| formula | case | theory | remark | singlet–triplet electronic energy gap (ES − ET) [eV] |
|---|---|---|---|---|
| gaseous Ru(NH2)2 | name: diamidoruthenium | ωB97M-V//ωB97X-D3(BJ) | the singlet is spin-contaminated, so the true gap is probably about twice this; a ground state's spin is unsure | 0.22 |
| gaseous TaCl2Br | name: bromodichlorotantalum | PBE0-D3(BJ)//ωB97X-D3(BJ) | the singlet is spin-contaminated, so the true gap may differ much; a ground state's spin is unsure | 0.08 |
| gaseous IrF6⁺ | triplet, cation of: iridium hexafluoride | B2GP-PLYP-D3(BJ)//ωB97X-D3(BJ) | the singlet is spin-contaminated, so the true gap is probably about twice this | 0.24 |
| gaseous Ge(OMe)⁻ | triplet, anion of: methoxogermanium | PBE0-D3(BJ)//ωB97X-D3(BJ) | the singlet is spin-contaminated, so the true gap is probably about twice this | 0.21 |
| gaseous NiF(dmap) | name: (1-dimethylamino-2-propoxo)fluoronickel | B2GP-PLYP-D3(BJ)//ωB97X-D3(BJ) | the singlet is spin-contaminated, so the true gap may differ much | 0.50 |
| gaseous IrCp(NCMe) | name: (acetonitrile)(cyclopentadienyl)iridium | r2SCAN-D4//ωB97X-D3(BJ) | the singlet is spin-contaminated, so the true gap is probably about twice this | 0.22 |
| gaseous Nb(NEt2)3 | name: tris(diethylamido)niobium | r2SCAN-D4//ωB97X-D3(BJ) | the singlet is spin-contaminated, so the true gap may differ much | 0.25 |
| gaseous CMe⁻ | triplet, anion of: methylcarbon | ωB97M-V//ωB97X-D3(BJ) | the singlet is spin-contaminated, so the true gap is probably about twice this | 0.47 |
| gaseous TiF⁺ | triplet, cation of: titanium monofluoride | ωB97M-V//ωB97X-D3(BJ) | the singlet is spin-contaminated, so the true gap is probably about twice this | 0.43 |
| gaseous WOCl3⁻ | triplet, anion of: trichlorooxotungsten | B2GP-PLYP-D3(BJ)//ωB97X-D3(BJ) | the singlet is spin-contaminated, so the true gap is probably about twice this | 0.27 |
| gaseous Ir(NH2)2⁺ | triplet, cation of: diamidoiridium | B2GP-PLYP-D3(BJ)//ωB97X-D3(BJ) | the singlet is spin-contaminated, so the true gap is probably about twice this; a ground state's spin is unsure | 0.16 |
| gaseous VO(OMe)2⁻ | triplet, anion of: dimethoxooxovanadium | r2SCAN-D4//ωB97X-D3(BJ) | the singlet is spin-contaminated, so the true gap may differ much | 0.10 |
| gaseous MoO(OEt)⁺ | triplet, cation of: ethoxooxomolybdenum | PBE0-D3(BJ)//ωB97X-D3(BJ) | the singlet is spin-contaminated, so the true gap is probably about twice this | 0.29 |
| gaseous V(NH2)4⁻ | triplet, anion of: tetraamidovanadium | r2SCAN-D4//ωB97X-D3(BJ) | the singlet is spin-contaminated, so the true gap is probably about twice this | 0.55 |
| gaseous SnI⁻ | triplet, anion of: tin monoiodide | PBE0-D3(BJ)//ωB97X-D3(BJ) | the singlet is spin-contaminated, so the true gap is probably about twice this | 0.23 |
| gaseous ZrCl(NH2) | name: amidochlorozirconium | ωB97M-V//ωB97X-D3(BJ) | the singlet is spin-contaminated, so the true gap may differ much; a ground state's spin is unsure | 0.02 |